Simulation summary

Q: What does r²SCAN give for Ag2ZnSnS4 in I-42m, no. 121 (+1% biaxial strain in the (110) plane, other dimensions held)?
A: The lowest zone-center optical phonon frequency (negative if imaginary) is 45.24 cm^-1.